HSE06 on r²SCAN geometries run on amorphous oxide with a metal composition of In:Ga:Zn = 2:3:1, In atom (bonded to 5 O; to 6 O without the defect; 3.30 Å from the defect) at interstitial H (charge -1; as H on metal; nearest metals In at 1.9 Å, In at 2.0 Å, Ga at 2.7 Å, In at 3.1 Å and Zn at 3.2 Å) (remark: such values missed their lab check, which had only other elements; a learned potential made the glass; usually not the lowest form at this charge; includes a lasting rearrangement of the glass) finished: ¹¹⁵In quadrupole coupling C_Q (eQV_zz/h) = -210 MHz
DFT-r2SCAN run on indium gallium oxide (amorphous, 2 In per 1 Ga), O atom (bonded to 2 In and 1 Ga; 3.34 Å from the defect) at an O vacancy (charge +2; the missing O was bonded to 2 In and 1 Ga; nearest metals In at 2.2 Å, In at 2.2 Å, Ga at 2.9 Å, In at 3.1 Å and Ga at 3.2 Å) (remark: such values missed their lab check; a learned potential made the glass) finished: C_Q (e²qQ/h) of ¹⁷O = 3.26 MHz, quadrupolar asymmetry parameter ηQ = 0.31
r²SCAN+rVV10 run on CrF3(01-12) surface at its five-coordinated site, reaction Cr* + F* + Hacac(g) → Cr(acac)* + HF(g) at a top Cr atom (originally bonded to 5 F), 1.27 nm² cell (remark: not checked against measurements) finished: reaction energy of the ligand uptake step = -1.57 eV
rev-vdW-DF2 run on SiH3CH3 adsorbed on silicon-terminated PtSi(011) (lattice axes b < a < c) with a precoverage of 6.3 Cl per nm², 1.58 nm² cell (remark: the surface itself rearranges) finished: carbon–hydrogen bond length in the adsorbate = 1.10 Å, carbon–silicon bond length in the adsorbate = 1.88 Å, length of the longest Si-H bond within the adsorbed species = 1.50 Å
ωB97M-V/SMD//B3LYP-D4 run on aqueous cleavage of the In-O bond of In(OH)2(H2O)-OSn(OH)3 (a cluster model of an oxide of In, Ga, Zn or Sn, such as IGZO or ITO) by oxalic acid, 3 further explicit waters, etchant at 1 mol/L, a path on which the metal first binds the new group (remark: this method missed its lab check; includes the metal's uptake of water; the metal may hold too few waters; forms with a further bridge, which can be much lower, were left out) finished: relative Gibbs energy of the pre-reactive complex (25 °C, separated reactants as zero) = -67.3 kJ mol⁻¹, G_rel of the 1st TS (forming In–O bond, 25 °C, zero at separated reactants) = -33.4 kJ mol⁻¹, free energy of intermediate 1 (bond not yet cleaved, new ligand other than water bound to the metal) at 25 °C with respect to the separated reactants = -131.4 kJ mol⁻¹, free energy of intermediate 2, with the bond unbroken and a new non-aqua ligand on the metal centre, relative to the isolated reactants at 25 °C = -160.3 kJ mol⁻¹, Gibbs free energy of the product complex relative to the separated reactants at 25 °C = -53.3 kJ mol⁻¹
PBEsol on HSE06 geometries run on monoclinic HfO2 (space group P21/c, no. 14), calcium–lithium defect pair (Ca_Hf–Li_i), charge 0, spin 1/2, about C1 symmetry, nucleus: Hf with 7 O at 2.05 to 2.24 Å, 2.12 Å from the atom with the most spin (remark: this charge is never the stable one) finished: Voronoi atomic spin population ρ = -0.004 electrons
r²SCAN+rVV10 run on α-AlF3(01-12) (CN = 5 site), ligand transfer F* + SiCl(CH3)3 → Cl* + SiF(CH3)3, which hands Cl to a top Al atom (originally bonded to 5 F), 1.92 nm² cell (remark: not checked against measurements) finished: energy of the deepest minimum found relative to the separated reactants = -1.88 eV
r²SCAN+rVV10 run on isolated V adatom on a 1T-SnS2 monolayer (remark: may depend on the cell and k-mesh) finished: minimum adatom–S distance at the TS of the lowest-barrier hop = 2.33 Å, height above the topmost atom of the clean surface at the saddle point of the lowest-barrier hop = 1.14 Å, Bader charge at the saddle point of the lowest-barrier hop = 1.25 e, magnitude of the Hirshfeld atomic spin population N↑ − N↓ of the adatom at the easiest hop's saddle point = 2.73 μB
r²SCAN-D4//ωB97X-D3(BJ) run on gas-phase oxidative addition Cu(hfac) + SiH2Cl2 → Cu(SiH2Cl)(hfac)Cl, hfac: hexafluoroacetylacetonate (remark: the same calculation in ωB97M-V missed its lab check on activation energies) finished: enthalpic barrier at 298 K from infinitely separated reactants along the triplet reaction path = 117.9 kJ mol⁻¹
B2GP-PLYP-D3(BJ)//ωB97X-D3(BJ) run on gas-phase dissociative ionization e⁻ + MnCp(CO)2(PF3) → MnCp(CO)2⁺ + PF3 + 2 e⁻ (remark: not checked against measurements; the double hybrid and the other functionals disagree; a ground state's spin is unsure) finished: thermochemical reaction threshold ΔE(0 K) = 10.32 eV
PBEsol on r²SCAN geometries run on VN (space group P-6m2, no. 187), zinc on the nitrogen site (Zn_N) (remark: not checked against measurements; a structure wasn't relaxed in its final electronic state) finished: heat of solution of zinc (references: bulk Zn, N2) = 9.44 eV
DFT-r2SCAN run on indium zinc oxide (amorphous, 1 In per 5 Zn), O atom (bonded to 2 In and 2 Zn; 2.62 Å from the defect) at interstitial H (charge +1; as a hydroxyl; nearest metals Zn at 2.4 Å, Zn at 2.5 Å, Zn at 2.5 Å, Zn at 2.6 Å and In at 2.7 Å) (remark: such values missed their lab check; a learned potential made the glass) finished: C_Q (e²qQ/h) of ¹⁷O = 2.98 MHz, quadrupolar asymmetry parameter ηQ = 0.29
r²SCAN+rVV10 run on one NO molecule on free-standing monolayer 1H-MoS2 with a vacancy of one Mo and all its six S neighbours (remark: r2SCAN+rVV10 missed its lab check on the few such cases measured; the empty opening is metastable; one such state, which may not be the lowest) finished: dissociative chemisorption energy relative to the free gas molecule = -8.12 eV
r²SCAN on HSE06 geometries run on c-In2O3, zinc–zinc defect pair (ZnIn–ZnIn), charge -1, spin 1/2, on the In site with 6 O at a mean 2.18 Å and the In site with 6 O at a mean 2.19 Å, about C1 symmetry, nucleus: Zn with 6 O at 2.07 to 2.25 Å, part of the defect, 2.07 Å from the atom with the most spin (remark: this charge is never the stable one; the isotropic part lacks core polarization) finished: isotropic part of the zinc-67 hyperfine coupling = -32.2 MHz, ⁶⁷Zn anisotropic hyperfine constant b (A∥ = a + 2b) = 3.71 MHz
rev-vdW-DF2 run on atomic H adsorbed on Ru(10-15) precovered with 3.0 O per nm², 1.35 nm² cell finished: d(H_ads–Ru_surf), shortest = 1.80 Å
r²SCAN on r²SCAN+rVV10 geometries run on adsorbate-free Mo(110), surface Mo atom (bonded to 10 Mo, and to Si of the adsorbate; level with the adsorbate-free surface's top heavy atom; one of 4 alike) beside reacted SiBr4 (split into BrSi (on Mo) and 3 × Br (on Mo)), coverage 0.89 per nm² (remark: other products may be lower) finished: initial-state Bader charge of Mo (no core hole) = -0.01 e, q_Bader(Mo) with the core hole (hole charge included) = -0.50 e, full span of initial-state Mo 3d5/2 XPS shifts within the set of like atoms (highest − lowest) = 0.30 eV
LAK on r²SCAN geometries run on indium zinc oxide (amorphous, 2 In per 1 Zn), O atom (bonded to 3 In and 1 Zn at 1.91 to 2.37 Å), defect-free, quenched sample 8 (remark: such values missed their lab check; a learned potential made the glass) finished: C_Q (e²qQ/h) of ¹⁷O = 2.67 MHz
rev-vdW-DF2 run on CH3C(O)CHC(CH2)O elimination step Ir(CH3C(O)CHC(CH2)O)(acac)2* ⟶ Ir(acac)2* + CH3C(O)CHC(CH2)O* on an Ir(100) slab, acac: acetylacetonate (remark: this method missed its lab check; the barrier may be too low, as DFT didn't follow the whole path) finished: barrier height from the adsorbed reactant to the transition state = 0.77 eV
DFT-r2SCAN run on indium gallium oxide (amorphous, 1 In per 2 Ga), O atom (bonded to 3 Ga; 3.28 Å from the defect) at an O vacancy with one H 3.4 Å away (charge +1; as H on metal; the missing O was bonded to 1 In and 3 Ga; the metals nearest to the vacant site are Ga at 1.8 Å, Ga at 2.0 Å, Ga at 2.2 Å, In at 2.7 Å and Ga at 3.3 Å) (remark: such values missed their lab check; a learned potential made the glass) finished: C_Q (e²qQ/h) of ¹⁷O = 5.27 MHz, quadrupolar asymmetry parameter ηQ = 0.09
HSE06 ΔSCF on r²SCAN+rVV10 geometries run on bare (-111) surface of monoclinic ZrO2, Cl atom (in Cl3Ge; bonded to Ge) of reacted GeCl4 (split into Cl3Ge (on O and Zr) and Cl (on Zr)), coverage 0.75 per nm² (remark: its lab check passed, but had no case like this; other products may be lower) finished: BE(Cl 2p3/2) relative to E_vac of the surface prior to adsorption (single-line experimental calibration) = 205.56 eV
HISS run on a regular Hf-O bond near the interface of amorphous HfO2 on amorphous SiO2, 2.1 Å into the amorphous HfO2 from interface 1, total charge 0, reaction: among the atoms of Hf-O + NH3, a step that breaks Hf-O, Hf-O, Hf-O, Hf-O, Hf-O, Hf-O, Hf-O and N-H and forms Hf-O, Hf-N, Hf-O and O-H (remark: one path at one site in one model; a more direct path may be much lower; an end point may not be fully relaxed; the climb out of an intermediate well exceeds this barrier; more than one step, with one saddle converged; not checked against measurements) finished: reverse energy barrier = 0.06 eV
ωB97M-V/C-PCM//B3LYP-D4 run on the aqueous cleavage of the Si-O bond of Si(OSiH3)(OH)2-OH (a cluster model of SiO2) by HF2⁻ with NH4⁺, 3 further explicit waters, etchant at 1 mol/L, its parts already together, associative path (remark: this method missed its lab check) finished: Gibbs free energy of the product complex relative to the separated reactants at 25 °C = 8.1 kJ mol⁻¹
LAK on r²SCAN geometries run on amorphous oxide with a metal composition of In:Ga:Zn = 2:1:1, O atom (bonded to 1 In, 1 Ga and 1 Zn; 3.23 Å from the defect) at an O vacancy holding one H (charge -1; as H on metal; the missing O was bonded to 3 In and 1 Zn; nearest metals Zn at 1.7 Å, In at 1.9 Å, In at 2.0 Å, In at 2.4 Å and Ga at 3.7 Å) (remark: such values missed their lab check; a learned potential made the glass; it may ionize in a larger cell; metals trap two of the electrons, and in HSE06 such forms are almost never as stable as charge +1) finished: C_Q (e²qQ/h) of ¹⁷O = 4.85 MHz
harmonic transition-state theory on RPBE//rev-vdW-DF2 run on reaction TiCpCl3* → TiCpCl2* + Cl* on Al-terminated Al3Ti(110) precovered with 17.1 H per nm², 1.4 nm² cell (remark: the layer rearranges into a higher form than its reference, and a lower one may exist; the search may have missed a lower arrangement of the layer; any barrier to entering the layer is left out; may be too fast, as any rise to the separated fragments isn't counted) finished: log10 of the reactive sticking coefficient at 300 °C, neglecting site blocking by the layer = -9.1
r²SCAN+rVV10 run on Si0.5Ge0.5(100)-(2×1), with one Cl on each dimer atom, etch step (*Ge)2(*GeCl)SiCl + Cl(g) → (*Ge)(*GeCl)SiCl2 + *Ge• (Cl• breaking the Si-Ge back bond, from the Si side), at a site where one Si atom starts bonded to Cl at 2.04, Ge at 2.38, Ge at 2.39, Ge at 2.46 Å, 1.22 nm² cell (remark: this method missed its lab check on barriers; one random arrangement of the alloy; semilocal DFT tends to lower or remove radicals' barriers; the saddle may be that of another motion) finished: barrier height measured from the adsorbed state = 0.03 eV
r²SCAN+rVV10 run on parallel bilayer of GeI2 with its upper layer shifted 7/12 of the cell's long diagonal from AbC CaB stacking, sites lettered from the bottom, anions in capitals, AbC AbC is at 1/3 (remark: not checked against measurements) finished: energy difference ΔE from the AbC AbC configuration = 11.76 meV per unit cell, van der Waals gap (distance between facing atomic planes) = 3.558 Å
DFT-r2SCAN run on V_N–OH complex near the Si3N4/Si(001) interface, 0.1 Å into the Si from interface 1 (remark: one site in one model; a metastable level in HSE06; the passivant doesn't stay bonded at the defect; the same calculation in HSE06 missed its lab check) finished: E(+2/+1) − EV, with EV of Si = 0.04 eV
HSE06//r²SCAN+rVV10 run on initially clean β-Si3N4(10-10) with 0.8 N/nm² replaced by Br (3 Br per N), 1.32 nm² cell (remark: a rebuilt layer, which a real surface needn't reach) finished: VBM of the upper half of the slab vs. vacuum = -6.92 eV, LUMO energy of the top half of the slab with respect to the vacuum level = -2.60 eV
HSE06 on r²SCAN geometries run on indium zinc oxide (amorphous, 5 In per 1 Zn), In atom (bonded to 7 O; to 6 O without the defect; 3.19 Å from the defect) at an O vacancy with one H 3.7 Å away (charge -1; as H on metal; the missing O was bonded to 3 In; the metals nearest to the vacant site are In at 1.9 Å, In at 2.0 Å, In at 2.4 Å, In at 2.7 Å and Zn at 4.0 Å) (remark: such values missed their lab check, which had only other elements; a learned potential made the glass; the structure isn't a minimum in HSE06; it may ionize in a larger cell; metals trap two of the electrons, and in HSE06 such forms are almost never as stable as charge +1) finished: ¹¹⁵In quadrupole coupling C_Q (eQV_zz/h) = 222 MHz
DFT-HSE06 run on α-Al2O3 (space group R-3c, no. 167), carbon–gallium defect pair (CO–GaAl), in its lowest form at each charge (remark: not checked against measurements) finished: lowest eigenvalue of the elastic dipole tensor in charge state -2, with the Fermi level at the VBM (positive for lattice expansion) = 11.9 eV, middle principal elastic dipole moment at charge -2, Fermi level at VBM (sign convention: positive expands the crystal) = 29.1 eV, elastic dipole tensor, max. principal value (q = -2, EF at VBM, > 0 for expansion) = 32.1 eV
rev-vdW-DF2 run on reaction SiH3CH3* → CH3* + SiH3* on Si-terminated MnP-type RhSi(011) (axes b < a < c) precovered with 8.8 Cl per nm², 1.58 nm² cell (remark: not checked against measurements; a pose with a barely broken bond is lower; an adsorbed state may be short-lived) finished: ΔrE for separately adsorbed species = -0.46 eV
r²SCAN with HSE06 band edges run on GaAl7N8 (space group Cm), Re on Al's site, an ordered alloy, on the 4b site with 4 N neighbours at a mean 1.89 Å (remark: spin-orbit coupling matters here, and is left out; less sure for a partly filled d or f shell; the host's gap may be too narrow) finished: (+2/+1) defect level above the top of the valence band = 2.42 eV, (+2/+1) defect level below the bottom of the conduction band = 2.81 eV, (+1/0) defect level above the top of the valence band = 3.26 eV, (+1/0) defect level below the bottom of the conduction band = 1.97 eV, (0/−1) defect level above the top of the valence band = 4.44 eV, (0/−1) defect level below the bottom of the conduction band = 0.79 eV